harmonic transition-state theory on RPBE//rev-vdW-DF2 gives the reaction HCOOH* → HCOO* + H* on Ir(211) precovered with 1.6 (EtCp) per nm² (1.82 nm² cell) (remark: any barrier to entering the layer is left out) a log10 of the reactive sticking probability at 300 °C, assuming no blocking by the layer of -1.1.